Simulation summary

Formula  Case  Functional  Remark  Result
a shorted capacitor of polar (Pca21) ZrO2 (001) between Ti-ended TiN(111) electrodes  8 cation planes thick, rock-salt TiN strained to fit the film, abrupt single-domain model, polarization counted from cubic fluorite, with 1 O removed for each outermost cation at its top interface, polarized away from the top interface  HSE06 band edges on the r2SCAN+rVV10 line-up  this method missed its lab check; a band edge is near the Fermi level in r2SCAN+rVV10, so carriers may spill into the film; electrons in the film probably pin an interface's barrier  Schottky barrier for electrons Φ_Bn (P away from the contact) 1.54 eV; electron Schottky barrier height with polarization pointing toward the interface 0.69 eV; Schottky barrier for holes Φ_Bp (P away from the contact) 4.03 eV; p-type SBH (polarization into the interface) 4.89 eV
zero-bias junction of FE Hf₀.₅Zr₀.₅O₂(001) (Pca2_1) with O-terminated IrO₂(100) on both sides  8 cation planes thick, ordered alloy, rutile IrO2 strained to fit the film, abrupt single-domain model, polarization counted from cubic fluorite, with 1/2 N added for each outermost cation at its top interface, polarized away from the top interface  RPBE on r2SCAN+rVV10 geometries  the same calculation in HSE06 missed its lab check; an electrode reconstructed  Schottky barrier for electrons Φ_Bn (P away from the contact) 2.62 eV; electron Schottky barrier height with polarization pointing toward the interface 1.35 eV; Schottky barrier for holes Φ_Bp (P away from the contact) 1.49 eV; p-type SBH (polarization into the interface) 2.77 eV
short-circuited capacitor of tetragonal P4mm PbTiO₃(001) with Ni-terminated NiAl(001) electrodes  16 cation planes thick, ending in TiO2 below and PbO above, CsCl-type NiAl strained to fit the film, abrupt single-domain model, polarized away from the top interface  HSE06 band edges on the r2SCAN+rVV10 line-up  this method missed its lab check; carriers spilled into the film in r2SCAN+rVV10, so barriers and fields reflect a pinned band edge, not the interface  Schottky barrier for electrons Φ_Bn (P away from the contact) 1.37 eV; electron Schottky barrier height with polarization pointing toward the interface 0.02 eV; Schottky barrier for holes Φ_Bp (P away from the contact) 1.48 eV; p-type SBH (polarization into the interface) 2.84 eV
a shorted capacitor of polar (Pca21) Hf0.5Zr0.5O2 (001) between Ti-ended TiN(111) electrodes  8 cation planes thick, ordered alloy, at -1% biaxial strain, rock-salt TiN strained to fit the film, abrupt single-domain model, polarization counted from cubic fluorite  PBEsol on r2SCAN+rVV10 geometries  the same calculation in HSE06 missed its lab check  electron Schottky barrier height with polarization pointing toward the interface 0.87 eV
a shorted capacitor of polar (Pca21) Hf0.5Zr0.5O2 (111) between Ru(0001) electrodes  6 cation planes thick, ordered alloy, hcp Ru strained to fit the film, abrupt single-domain model, polarization counted from cubic fluorite, with Mo in place of all the outermost cations and 1 O added for each outermost cation at its top interface, polarized toward the top interface  TASK on r2SCAN+rVV10 geometries  the same calculation in HSE06 missed its lab check; rough, as the potential in the film isn't linear; the film became distorted at an interface  Schottky barrier for electrons Φ_Bn (P away from the contact) 2.39 eV; electron Schottky barrier height with polarization pointing toward the interface 2.81 eV; Schottky barrier for holes Φ_Bp (P away from the contact) 3.02 eV; p-type SBH (polarization into the interface) 2.59 eV
Ag(001)/P4mm-PbTiO₃(001)/Ag(001) junction in short circuit  16 cation planes thick, ending in TiO2 below and PbO above, fcc Ag strained to fit the film, abrupt single-domain model, polarized toward the top interface, reached by spontaneous reversal from the opposite polarity  RPBE on r2SCAN+rVV10 geometries  the same calculation in HSE06 missed its lab check; the electrode is strained by up to 5.0%; sensitive to the k-mesh; a band edge is near the Fermi level in r2SCAN+rVV10, so carriers may spill into the film  Schottky barrier for electrons Φ_Bn (P away from the contact) 0.93 eV; electron Schottky barrier height with polarization pointing toward the interface 0.08 eV; Schottky barrier for holes Φ_Bp (P away from the contact) 0.80 eV; p-type SBH (polarization into the interface) 1.65 eV
shorted capacitor of tetragonal (P4mm) PbTiO₃ (001) on SrO-ended SrRuO₃(001) and under SrO-ended SrMoO₃(001)  17 cation planes thick, ending in TiO2, cubic perovskite SrRuO3 and cubic perovskite SrMoO3 strained to fit the film, abrupt single-domain model, polarized away from the top interface  r2SCAN+rVV10  the same calculation in HSE06 missed its lab check; carriers spilled into the film in r2SCAN+rVV10, so barriers and fields reflect a pinned band edge, not the interface  Schottky barrier for electrons Φ_Bn (P away from the contact) 0.81 eV; electron Schottky barrier height with polarization pointing toward the interface -0.39 eV; Schottky barrier for holes Φ_Bp (P away from the contact) 1.18 eV; p-type SBH (polarization into the interface) 2.38 eV
polar o-phase (Pca21) Hf₀.₅Zr₀.₅O₂ (111) layer between two grounded Ir (111) contacts  6 cation planes thick, ordered alloy, fcc Ir strained to fit the film, abrupt single-domain model, polarization counted from cubic fluorite, with 1/2 O added for each outermost cation at its top interface, polarized toward the top interface  LDA on r2SCAN+rVV10 geometries  the same calculation in HSE06 missed its lab check  Schottky barrier for electrons Φ_Bn (P away from the contact) 1.84 eV; electron Schottky barrier height with polarization pointing toward the interface 2.22 eV; Schottky barrier for holes Φ_Bp (P away from the contact) 2.15 eV; p-type SBH (polarization into the interface) 1.77 eV
short-circuited NiAl(001)/wz-Ga₀.₆₇Sc₀.₃₃N(0001)/NiAl(001) heterostructure with each electrode terminated by its Al plane  8 cation planes thick, ordered alloy with zigzag chains of the rarer cation, CsCl-type NiAl strained to fit the film, abrupt single-domain model  PBEsol on r2SCAN+rVV10 geometries  the same calculation in HSE06 missed its lab check  Schottky barrier for electrons Φ_Bn (P away from the contact) 0.66 eV; electron Schottky barrier height with polarization pointing toward the interface 1.59 eV; Schottky barrier for holes Φ_Bp (P away from the contact) 2.40 eV; p-type SBH (polarization into the interface) 1.48 eV
short-circuited metal-ferroelectric-metal capacitor of P4mm PbTiO₃(001) with RuO₂-terminated SrRuO₃(001) as the metal  17 cation planes thick, ending in PbO, cubic perovskite SrRuO3 strained to fit the film, abrupt single-domain model, with Ca in place of all the outermost cations at its top interface, polarized toward the top interface  spin-polarized r2SCAN+rVV10 on geometries relaxed without spin  the same calculation in HSE06 missed its lab check; sensitive to spin; a band edge is near the Fermi level in r2SCAN+rVV10, so carriers may spill into the film  Schottky barrier for electrons Φ_Bn (P away from the contact) 1.20 eV; electron Schottky barrier height with polarization pointing toward the interface -0.11 eV; Schottky barrier for holes Φ_Bp (P away from the contact) 0.76 eV; p-type SBH (polarization into the interface) 2.07 eV
a shorted capacitor of wurtzite Al0.67Sc0.33N (0001) on Mo(110) and under Ru(0001)  8 cation planes thick, ordered alloy with zigzag chains of the rarer cation, bcc Mo and hcp Ru strained to fit the film, abrupt single-domain model, polarized away from the top interface  HSE06 band edges on the r2SCAN+rVV10 line-up  this method missed its lab check  Schottky barrier for electrons Φ_Bn (P away from the contact) 1.91 eV; electron Schottky barrier height with polarization pointing toward the interface 1.70 eV; Schottky barrier for holes Φ_Bp (P away from the contact) 2.26 eV; p-type SBH (polarization into the interface) 2.47 eV
a shorted capacitor of tetragonal (P4mm) PbZr0.5Ti0.5O3 (001) between Cr(001) electrodes  16 cation planes thick, ending in (Zr,Ti)O2 below and PbO above, ordered alloy, bcc Cr strained to fit the film, abrupt single-domain model, polarized toward the top interface  RPBE on r2SCAN+rVV10 geometries  the same calculation in HSE06 missed its lab check; sensitive to spin; a band edge may be pinned at the Fermi level  Schottky barrier for electrons Φ_Bn (P away from the contact) 0.40 eV; electron Schottky barrier height with polarization pointing toward the interface 0.24 eV; Schottky barrier for holes Φ_Bp (P away from the contact) 2.09 eV; p-type SBH (polarization into the interface) 2.25 eV
Pt(001)/P4mm-PbZr₀.₅Ti₀.₅O₃(001)/Pt(001) junction in short circuit  16 cation planes thick, ending in (Zr,Ti)O2 below and PbO above, ordered alloy, fcc Pt strained to fit the film, abrupt single-domain model, polarized toward the top interface  TASK on r2SCAN+rVV10 geometries  the same calculation in HSE06 missed its lab check  Schottky barrier for electrons Φ_Bn (P away from the contact) 1.78 eV; electron Schottky barrier height with polarization pointing toward the interface 1.46 eV; Schottky barrier for holes Φ_Bp (P away from the contact) 1.63 eV; p-type SBH (polarization into the interface) 1.95 eV
polar o-phase (Pca21) Hf₀.₅Zr₀.₅O₂ (111) layer between two grounded Rh (111) contacts  6 cation planes thick, ordered alloy, fcc Rh strained to fit the film, abrupt single-domain model, polarization counted from cubic fluorite, with 1/2 O removed and 1/2 N added for each outermost cation at its top interface, polarized toward the top interface  RPBE on r2SCAN+rVV10 geometries  the same calculation in HSE06 missed its lab check  Schottky barrier for electrons Φ_Bn (P away from the contact) 1.79 eV; electron Schottky barrier height with polarization pointing toward the interface 1.55 eV; Schottky barrier for holes Φ_Bp (P away from the contact) 2.34 eV; p-type SBH (polarization into the interface) 2.59 eV
a shorted capacitor of polar (Pca21) Hf0.5Zr0.5O2 (001) between Si-ended CoSi2(001) electrodes  8 cation planes thick, ordered alloy, fluorite-type CoSi2 strained to fit the film, abrupt single-domain model, polarization counted from cubic fluorite, with 1/2 O added for each outermost cation at its top interface, polarized toward the top interface  LDA on r2SCAN+rVV10 geometries  the same calculation in HSE06 missed its lab check; the electrode is strained by up to 5.1%  Schottky barrier for electrons Φ_Bn (P away from the contact) 1.15 eV; electron Schottky barrier height with polarization pointing toward the interface 0.82 eV; Schottky barrier for holes Φ_Bp (P away from the contact) 2.82 eV; p-type SBH (polarization into the interface) 3.15 eV
a shorted capacitor of tetragonal (P4mm) PbZr0.5Ti0.5O3 (001) between Ir(001) electrodes  16 cation planes thick, ending in (Zr,Ti)O2 below and PbO above, ordered alloy, fcc Ir strained to fit the film, abrupt single-domain model, polarized toward the top interface  RPBE on r2SCAN+rVV10 geometries  the same calculation in HSE06 missed its lab check  Schottky barrier for electrons Φ_Bn (P away from the contact) 1.03 eV; electron Schottky barrier height with polarization pointing toward the interface 1.22 eV; Schottky barrier for holes Φ_Bp (P away from the contact) 1.46 eV; p-type SBH (polarization into the interface) 1.27 eV
a shorted capacitor of tetragonal (P4mm) PbZr0.5Ti0.5O3 (001) between VN(001) electrodes  17 cation planes thick, ending in (Zr,Ti)O2, ordered alloy, rock-salt VN strained to fit the film, abrupt single-domain model  PBEsol with a finer k-mesh on r2SCAN+rVV10 geometries  the same calculation in HSE06 missed its lab check; sensitive to spin; carriers spilled into the film in r2SCAN+rVV10, so barriers and fields reflect a pinned band edge, not the interface  Schottky barrier for electrons Φ_Bn (P away from the contact) 0.40 eV; electron Schottky barrier height with polarization pointing toward the interface -0.20 eV; Schottky barrier for holes Φ_Bp (P away from the contact) 2.00 eV; p-type SBH (polarization into the interface) 2.60 eV
parallel-plate capacitor of wurtzite-type Al₀.₈₆Sc₀.₁₄N(0001) with both Ta(111) plates grounded  8 cation planes thick, ordered alloy with zigzag chains of the rarer cation, bcc Ta strained to fit the film, abrupt single-domain model  RPBE on r2SCAN+rVV10 geometries  the same calculation in HSE06 missed its lab check; an electrode reconstructed  Schottky barrier for electrons Φ_Bn (P away from the contact) 1.47 eV; electron Schottky barrier height with polarization pointing toward the interface 1.39 eV; Schottky barrier for holes Φ_Bp (P away from the contact) 1.92 eV; p-type SBH (polarization into the interface) 2.00 eV
zero-bias junction of FE Hf₀.₅Zr₀.₅O₂(001) (Pca2_1) with O-terminated RuO₂(100) on both sides  8 cation planes thick, ordered alloy, rutile RuO2 strained to fit the film, abrupt single-domain model, polarization counted from cubic fluorite, with 1 O removed for each outermost cation at its top interface, polarized away from the top interface  TASK on r2SCAN+rVV10 geometries  the same calculation in HSE06 missed its lab check; an electrode reconstructed; sensitive to spin  Schottky barrier for electrons Φ_Bn (P away from the contact) 2.60 eV; electron Schottky barrier height with polarization pointing toward the interface 2.22 eV; Schottky barrier for holes Φ_Bp (P away from the contact) 2.73 eV; p-type SBH (polarization into the interface) 3.11 eV
a shorted capacitor of wurtzite Al0.67Sc0.33N (0001) between Mo(110) electrodes  8 cation planes thick, ordered alloy with zigzag chains of the rarer cation, bcc Mo strained to fit the film, abrupt single-domain model, with 1 N removed and 1 O added for each outermost cation at its top interface, polarized toward the top interface  PBEsol on r2SCAN+rVV10 geometries  the same calculation in HSE06 missed its lab check  Schottky barrier for electrons Φ_Bn (P away from the contact) 0.64 eV; electron Schottky barrier height with polarization pointing toward the interface 0.66 eV; Schottky barrier for holes Φ_Bp (P away from the contact) 2.07 eV; p-type SBH (polarization into the interface) 2.05 eV
a shorted capacitor of polar (Pca21) ZrO2 (001) between Mo(110) electrodes  8 cation planes thick, bcc Mo strained to fit the film, abrupt single-domain model, polarization counted from cubic fluorite, with 1/2 O removed and 1/2 F added for each outermost cation at its top interface, polarized away from the top interface  r2SCAN+rVV10  the same calculation in HSE06 missed its lab check  Schottky barrier for electrons Φ_Bn (P away from the contact) 1.39 eV; electron Schottky barrier height with polarization pointing toward the interface 1.43 eV; Schottky barrier for holes Φ_Bp (P away from the contact) 3.02 eV; p-type SBH (polarization into the interface) 2.99 eV
parallel-plate capacitor of wurtzite-type Al₀.₆₇Sc₀.₃₃N(0001) with both Pt(111) plates grounded  8 cation planes thick, ordered alloy with zigzag chains of the rarer cation, fcc Pt strained to fit the film, abrupt single-domain model, with Mo in place of the metal of the electrode's first plane at its top interface, polarized away from the top interface  spin-polarized r2SCAN+rVV10 on geometries relaxed without spin  the same calculation in HSE06 missed its lab check; an electrode reconstructed  Schottky barrier for electrons Φ_Bn (P away from the contact) 0.79 eV; electron Schottky barrier height with polarization pointing toward the interface 2.28 eV; Schottky barrier for holes Φ_Bp (P away from the contact) 2.62 eV; p-type SBH (polarization into the interface) 1.14 eV
short-circuited Ti(0001)/Hf₀.₅Zr₀.₅O₂(001)/Ti(0001) capacitor with a polar Pca2_1 film  8 cation planes thick, ordered alloy, hcp Ti strained to fit the film, abrupt single-domain model, polarization counted from cubic fluorite  RPBE on r2SCAN+rVV10 geometries  the same calculation in HSE06 missed its lab check; the film became distorted at an interface  Schottky barrier for electrons Φ_Bn (P away from the contact) 0.85 eV; electron Schottky barrier height with polarization pointing toward the interface 0.38 eV; Schottky barrier for holes Φ_Bp (P away from the contact) 3.27 eV; p-type SBH (polarization into the interface) 3.74 eV
parallel-plate capacitor of wurtzite-type AlN(0001) with both Al(111) plates grounded  12 cation planes thick, fcc Al strained to fit the film, abrupt single-domain model  LDA on r2SCAN+rVV10 geometries  the same calculation in HSE06 missed its lab check; an electrode reconstructed  Schottky barrier for electrons Φ_Bn (P away from the contact) 1.88 eV; electron Schottky barrier height with polarization pointing toward the interface 1.97 eV; Schottky barrier for holes Φ_Bp (P away from the contact) 2.44 eV; p-type SBH (polarization into the interface) 2.36 eV